First-principles data

## NiAs-type AlP [P63/mmc], (10-10) surface, 15.5 Å film
HSE06 results
workfunction: 6.11 eV

## Nb1 Ni1(110) [#123], 9.6 Å thick film
r2SCAN results
workfunction: 4.08 eV

## Ag8 Sc1 Zn2, (110)-oriented film, roughly 8 angstroms thick, using the ordered phase's crystallographic axes, outermost silver atoms replaced by copper
rev-vdW-DF2 results
workfunction: 4.64 eV

## Co1 Ti1(100) [#62], 7.8 Å thick film
HSE06 results
workfunction: 3.41 eV

## Mo1 Nb1 Se4 [#12], atomically thin sheet, number of layers: 2
LDA results
workfunction: 5.83 eV

## Fe6PdNi5 [Cmmm], (010) surface, 10.6 Å film
HSE12s results
workfunction: 4.15 eV

## Bi2 Sn1 Zr6(101̄0) [#189], 13.3 Å thick film
PBEsol results
workfunction: 3.71 eV

## In1 Pt2 Sc1, (110)-oriented film, ~7 Å thick, outermost In replaced by Sn
HSE06 results
remark: doubtful
workfunction: 4.30 eV

## Ge1 Ni2 Si1 Ti2(010) [#26], 7.0 Å thick film
r2SCAN+rVV10 results
workfunction: 4.09 eV

## Au2 Nb2 Rh1(010) [#71], 8.0 Å thick film
PBEsol results
workfunction: 4.69 eV

## Au5 Hf1 Zn4(110) [#123], 4.4 Å thick film
r2SCAN results
workfunction: 4.34 eV

## Te6 V2 Zr1, point defect Bi(Te) (next to 2 V and 1 Zr) in a sheet, substituted fraction x = 1/18
PBEsol results
workfunction: 4.69 eV

## In1 N1 Zr2(112̄0) [#166], 6.5 Å thick film
HSE06 results
workfunction: 3.15 eV

## Co1 Cu4, (0001)-oriented film, parent-cubic {111} orientation, thickness of about 10 Å, with replacement of the outermost copper by ruthenium
rVV10+SOC results
workfunction: 5.67 eV

## Al1 Ni1 Sc1(101̄0) [#189], 17.7 Å thick film
OFR2 results
workfunction: 3.54 eV

## Ba4 Ga1 O1(110) [#31], 12.4 Å thick film
PBEsol results
workfunction: 2.41 eV

## Ga3 Pt1 Ru2(100) [#65], 8.4 Å thick film
PBEsol results
workfunction: 4.91 eV

## ordered WSi₁.₅Ge₀.₅(010) [#38], 4.6 Å thick film
optB88-vdW results
workfunction: 4.71 eV

## TiTe4 [P4/mcc], (110) surface, 18.2 Å film
PBEsol results
workfunction: 4.35 eV

## Cu6 Ni1 Pt1(010) [#12], 5.5 Å thick film
PBEsol results
workfunction: 4.99 eV

## Bi2 Hf3 P2 Zr1(112̄0) [#156], 5.7 Å thick film
PBEsol results
workfunction: 4.18 eV

## Au2 Se4 Sn1 Sr1(100) [#23], 10.2 Å thick film
PBEsol results
workfunction: 5.57 eV

## Al7 Ga5(100) [#12], 13.1 Å thick film
HSE06 results
workfunction: 4.26 eV

## Ba1 La2 O2(101) [#139], 12.2 Å thick film
AM05 results
workfunction: 0.63 eV